{"compound": "the aqueous oxidation of the Si-H bond of Si(OH)3-H by HO2⁻", "system": "3 further explicit waters, etchant at 1 mol/L, multistep oxidation", "method": "ωB97M-V/SMD//B3LYP-D4", "remark": "this method missed its lab check; probably too high, as this functional overestimates saddles with a long O-O bond", "electronic part (gas phase) of the Gibbs activation barrier at 25 °C [kJ mol⁻¹]": 64.9, "solvation part of ΔG_act (continuum model, T = 25 °C) [kJ mol⁻¹]": 7.4, "ΔZPE‡ at 25 °C [kJ mol⁻¹]": -7.7, "thermal enthalpy contribution to the Gibbs free energy of activation at 25 °C [kJ mol⁻¹]": 0.6, "entropic barrier −TΔS‡ at 25 °C [kJ mol⁻¹]": 0.0}
{"compound": "the aqueous cleavage of the Si-O bond of Si(OSiH3)3-OH (a cluster model of SiO2) by H2PO4⁻", "system": "3 further explicit waters, etchant at 1 mol/L, associative path", "method": "ωB97M-V/SMD//B3LYP-D4", "remark": "this method missed its lab check", "electronic part (gas phase) of the Gibbs activation barrier at 25 °C [kJ mol⁻¹]": -139.3, "solvation part of ΔG_act (continuum model, T = 25 °C) [kJ mol⁻¹]": 127.7, "ΔZPE‡ at 25 °C [kJ mol⁻¹]": 1.0, "thermal enthalpy contribution to the Gibbs free energy of activation at 25 °C [kJ mol⁻¹]": -3.2, "entropic barrier −TΔS‡ at 25 °C [kJ mol⁻¹]": 65.9}
{"compound": "the aqueous oxidation of the Si-C bond of SiF3-CH3 (a cluster model of a low-k organosilicate) by H2O2 with F⁻", "system": "3 further explicit waters, etchant at 1 mol/L, its parts already together, multistep oxidation", "method": "ωB97M-V/SMD//B3LYP-D4", "remark": "this method missed its lab check; probably too high, as this functional overestimates saddles with a long O-O bond", "electronic part (gas phase) of the Gibbs activation barrier at 25 °C [kJ mol⁻¹]": 149.8, "solvation part of ΔG_act (continuum model, T = 25 °C) [kJ mol⁻¹]": -8.5, "ΔZPE‡ at 25 °C [kJ mol⁻¹]": -4.8, "thermal enthalpy contribution to the Gibbs free energy of activation at 25 °C [kJ mol⁻¹]": -4.3, "entropic barrier −TΔS‡ at 25 °C [kJ mol⁻¹]": 10.0}
{"compound": "HF2⁻-mediated Si–O bond scission in the SiO2 model cluster Si(OH)3-OSiH3 in water", "system": "4 further explicit waters, etchant at 1 mol/L, associative path", "method": "ωB97M-V/SMD//B3LYP-D4", "remark": "this method missed its lab check", "electronic part (gas phase) of the Gibbs activation barrier at 25 °C [kJ mol⁻¹]": -99.3, "solvation part of ΔG_act (continuum model, T = 25 °C) [kJ mol⁻¹]": 71.0, "ΔZPE‡ at 25 °C [kJ mol⁻¹]": 18.6, "thermal enthalpy contribution to the Gibbs free energy of activation at 25 °C [kJ mol⁻¹]": -6.8, "entropic barrier −TΔS‡ at 25 °C [kJ mol⁻¹]": 67.8}
{"compound": "Si–C bond cleavage in the SiC or SiCO cluster model Si(CH2SiH3)2(OH)-CH2SiH3 by HF in aqueous solution", "system": "3 further explicit waters, etchant at 1 mol/L, dissociative path", "method": "ωB97M-V/SMD//B3LYP-D4", "remark": "this method missed its lab check", "electronic part (gas phase) of the Gibbs activation barrier at 25 °C [kJ mol⁻¹]": 95.8, "solvation part of ΔG_act (continuum model, T = 25 °C) [kJ mol⁻¹]": 1.0, "ΔZPE‡ at 25 °C [kJ mol⁻¹]": 0.3, "thermal enthalpy contribution to the Gibbs free energy of activation at 25 °C [kJ mol⁻¹]": 0.4, "entropic barrier −TΔS‡ at 25 °C [kJ mol⁻¹]": 51.7}
{"compound": "the aqueous cleavage of the Sn-O bond of Sn(OH)3-OZn(OH)(H2O)2 (a cluster model of an oxide of In, Ga, Zn or Sn, such as IGZO or ITO) by HCl", "system": "3 further explicit waters, etchant at 1 mol/L, its parts already together, a path on which the metal first binds the new group", "method": "ωB97M-V/SMD//B3LYP-D4", "remark": "this method missed its lab check; the metal has fewer neighbors than in many solids, so may react far more easily than its film; the metal may hold too few waters; ωB97M-V's barriers on metals are below measured ones; forms with a further bridge, which can be much lower, were left out", "electronic part (gas phase) of the Gibbs activation barrier at 25 °C [kJ mol⁻¹]": 26.4, "solvation part of ΔG_act (continuum model, T = 25 °C) [kJ mol⁻¹]": 34.8, "ΔZPE‡ at 25 °C [kJ mol⁻¹]": 1.0, "thermal enthalpy contribution to the Gibbs free energy of activation at 25 °C [kJ mol⁻¹]": -1.6, "entropic barrier −TΔS‡ at 25 °C [kJ mol⁻¹]": 2.6}
{"compound": "breaking of the Si-O bond in a cluster model of SiO2, SiF3-OSi(OH)3, on reaction with H3PO4 in the aqueous phase", "system": "3 further explicit waters, etchant at 1 mol/L, associative path", "method": "ωB97M-V/SMD//B3LYP-D4", "remark": "this method missed its lab check", "electronic part (gas phase) of the Gibbs activation barrier at 25 °C [kJ mol⁻¹]": -78.6, "solvation part of ΔG_act (continuum model, T = 25 °C) [kJ mol⁻¹]": 39.3, "ΔZPE‡ at 25 °C [kJ mol⁻¹]": 12.0, "thermal enthalpy contribution to the Gibbs free energy of activation at 25 °C [kJ mol⁻¹]": -8.1, "entropic barrier −TΔS‡ at 25 °C [kJ mol⁻¹]": 76.2}
{"compound": "aqueous cleavage of the Si-Si bond of Si(OSiH3)2(SiH3)-SiH3 (a cluster model of silicon under its native oxide) by F⁻", "system": "3 further explicit waters, etchant at 1 mol/L, associative path", "method": "ωB97M-V/SMD//B3LYP-D4", "remark": "this method missed its lab check; rough, as its top isn't a saddle", "electronic part (gas phase) of the Gibbs activation barrier at 25 °C [kJ mol⁻¹]": -23.2, "solvation part of ΔG_act (continuum model, T = 25 °C) [kJ mol⁻¹]": 37.9, "ΔZPE‡ at 25 °C [kJ mol⁻¹]": 4.2, "thermal enthalpy contribution to the Gibbs free energy of activation at 25 °C [kJ mol⁻¹]": -0.2, "entropic barrier −TΔS‡ at 25 °C [kJ mol⁻¹]": 53.3}
{"compound": "breaking of the Si-Ge bond in a cluster model of SiGe, SiH2(OH)-Ge(SiH3)3, on reaction with HF in the aqueous phase", "system": "3 further explicit waters, etchant at 1 mol/L, associative path", "method": "ωB97M-V/SMD//B3LYP-D4", "remark": "this method missed its lab check; ωB97M-V's barriers for Ge and SiGe are far above those from measured etch rates", "electronic part (gas phase) of the Gibbs activation barrier at 25 °C [kJ mol⁻¹]": 6.9, "solvation part of ΔG_act (continuum model, T = 25 °C) [kJ mol⁻¹]": -17.6, "ΔZPE‡ at 25 °C [kJ mol⁻¹]": 6.5, "thermal enthalpy contribution to the Gibbs free energy of activation at 25 °C [kJ mol⁻¹]": -3.6, "entropic barrier −TΔS‡ at 25 °C [kJ mol⁻¹]": 61.0}
{"compound": "the aqueous cleavage of the Si-C bond of Si(OH)3-CH2SiH3 (a cluster model of SiC or SiCO) by acid hydrolysis with H3O⁺", "system": "no further explicit waters, etchant at 1 mol/L, direct path with no adduct", "method": "ωB97M-V/SMD//B3LYP-D4", "remark": "this method missed its lab check; with so few waters the separated reactants lie too high, so the etchant seems too reactive", "electronic part (gas phase) of the Gibbs activation barrier at 25 °C [kJ mol⁻¹]": 94.2, "solvation part of ΔG_act (continuum model, T = 25 °C) [kJ mol⁻¹]": 36.9, "ΔZPE‡ at 25 °C [kJ mol⁻¹]": -9.5, "thermal enthalpy contribution to the Gibbs free energy of activation at 25 °C [kJ mol⁻¹]": -1.2, "entropic barrier −TΔS‡ at 25 °C [kJ mol⁻¹]": 3.4}
{"compound": "the aqueous cleavage of the Si-Ge bond of SiH2F-GeH3 (a cluster model of SiGe) by HF", "system": "3 further explicit waters, etchant at 1 mol/L, associative path", "method": "ωB97M-V/SMD//B3LYP-D4", "remark": "this method missed its lab check; ωB97M-V's barriers for Ge and SiGe are far above those from measured etch rates", "electronic part (gas phase) of the Gibbs activation barrier at 25 °C [kJ mol⁻¹]": 85.0, "solvation part of ΔG_act (continuum model, T = 25 °C) [kJ mol⁻¹]": -63.4, "ΔZPE‡ at 25 °C [kJ mol⁻¹]": 3.5, "thermal enthalpy contribution to the Gibbs free energy of activation at 25 °C [kJ mol⁻¹]": 2.2, "entropic barrier −TΔS‡ at 25 °C [kJ mol⁻¹]": 42.7}
{"compound": "the aqueous cleavage of the Si-Ge bond of Si(OH)3-GeH3 (a cluster model of SiGe) by HF", "system": "3 further explicit waters, etchant at 1 mol/L, associative path", "method": "ωB97M-V/SMD//B3LYP-D4", "remark": "this method missed its lab check; ωB97M-V's barriers for Ge and SiGe are far above those from measured etch rates", "electronic part (gas phase) of the Gibbs activation barrier at 25 °C [kJ mol⁻¹]": 39.8, "solvation part of ΔG_act (continuum model, T = 25 °C) [kJ mol⁻¹]": -40.2, "ΔZPE‡ at 25 °C [kJ mol⁻¹]": 4.8, "thermal enthalpy contribution to the Gibbs free energy of activation at 25 °C [kJ mol⁻¹]": -0.8, "entropic barrier −TΔS‡ at 25 °C [kJ mol⁻¹]": 50.0}
{"compound": "the aqueous oxidation of the Si-H bond of SiH2(SiH3)-H (a cluster model of silicon) by HO2⁻", "system": "3 further explicit waters, etchant at 1 mol/L, multistep oxidation", "method": "ωB97M-V/SMD//B3LYP-D4", "remark": "this method missed its lab check", "electronic part (gas phase) of the Gibbs activation barrier at 25 °C [kJ mol⁻¹]": -24.1, "solvation part of ΔG_act (continuum model, T = 25 °C) [kJ mol⁻¹]": 60.2, "ΔZPE‡ at 25 °C [kJ mol⁻¹]": 2.0, "thermal enthalpy contribution to the Gibbs free energy of activation at 25 °C [kJ mol⁻¹]": 1.0, "entropic barrier −TΔS‡ at 25 °C [kJ mol⁻¹]": 45.6}
{"compound": "aqueous oxidation of the Si-Si bond of SiH2(OH)-SiH2BH3⁻ (a cluster model of boron-doped silicon) by HO2⁻", "system": "3 further explicit waters, etchant at 1 mol/L, multistep oxidation", "method": "ωB97M-V/SMD//B3LYP-D4", "remark": "this method missed its lab check; continuum solvation is poor at so high a charge", "electronic part (gas phase) of the Gibbs activation barrier at 25 °C [kJ mol⁻¹]": 187.0, "solvation part of ΔG_act (continuum model, T = 25 °C) [kJ mol⁻¹]": -199.5, "ΔZPE‡ at 25 °C [kJ mol⁻¹]": 10.5, "thermal enthalpy contribution to the Gibbs free energy of activation at 25 °C [kJ mol⁻¹]": -2.5, "entropic barrier −TΔS‡ at 25 °C [kJ mol⁻¹]": 58.5}
{"compound": "aqueous cleavage of the Si-Si bond of SiH-Si under the dimer of a nine-atom cage cut from Si(100) and capped with H (a cluster model of silicon) by water", "system": "3 further explicit waters, in pure water, direct path with no adduct", "method": "ωB97M-V/SMD//B3LYP-D4", "remark": "this method missed its lab check", "electronic part (gas phase) of the Gibbs activation barrier at 25 °C [kJ mol⁻¹]": 151.8, "solvation part of ΔG_act (continuum model, T = 25 °C) [kJ mol⁻¹]": -67.9, "ΔZPE‡ at 25 °C [kJ mol⁻¹]": -1.5, "thermal enthalpy contribution to the Gibbs free energy of activation at 25 °C [kJ mol⁻¹]": -1.0, "entropic barrier −TΔS‡ at 25 °C [kJ mol⁻¹]": 47.4}
{"compound": "the aqueous cleavage of the Si-C bond of Si(OH)3-CH2SiH3 (a cluster model of SiC or SiCO) by water", "system": "1 further explicit water, in pure water, direct path with no adduct", "method": "ωB97M-V/SMD//B3LYP-D4", "remark": "this method missed its lab check", "electronic part (gas phase) of the Gibbs activation barrier at 25 °C [kJ mol⁻¹]": 150.9, "solvation part of ΔG_act (continuum model, T = 25 °C) [kJ mol⁻¹]": 7.5, "ΔZPE‡ at 25 °C [kJ mol⁻¹]": -0.9, "thermal enthalpy contribution to the Gibbs free energy of activation at 25 °C [kJ mol⁻¹]": -3.0, "entropic barrier −TΔS‡ at 25 °C [kJ mol⁻¹]": 41.1}